## trigonal KRhSe₂ (P-3m1, #164)
r2SCAN results
mean atomic volume: 23 A^3/atom

## Nb4BC7 (P-6m2)
r2SCAN results
mean atomic volume: 9 A^3/atom